Computed values

Task: estimate the HSE06 on r2SCAN+rVV10 geometries result for a free-standing (011) film of 8 cation layers cut from polar orthorhombic (Pca21) Hf0.5Zr0.5O2 (polar axis c, Hf and Zr in alternate planes, at +1.5% biaxial strain, bare, faces named by its polarization as cut) (remark: not checked against measurements).
Answer: excess energy of the equally strained parent bulk over the zero-strain bulk monoclinic polymorph (P21/c) 83.2 meV per cation

Task: estimate the HSE06 on r2SCAN+rVV10 geometries result for a free-standing (100) film of 8 cation layers cut from tetragonal (P42/nmc) HfO2 (indexed on a 3.6 × 3.6 × 5.2 Å cell, at +1.5% biaxial strain, bare) (remark: not checked against measurements).
Answer: excess energy of the equally strained parent bulk over the zero-strain bulk monoclinic polymorph (P21/c) 165.1 meV per cation

Task: estimate the one-shot HSE06 on r2SCAN+rVV10 orbitals and geometries result for a free-standing (100) film of 8 cation layers cut from tetragonal (P42/nmc) ZrO2 (indexed on a 3.6 × 3.6 × 5.2 Å cell, at -1.5% biaxial strain, bare) (remark: not checked against measurements).
Answer: excess energy of the equally strained parent bulk over the zero-strain bulk monoclinic polymorph (P21/c) 108.2 meV per cation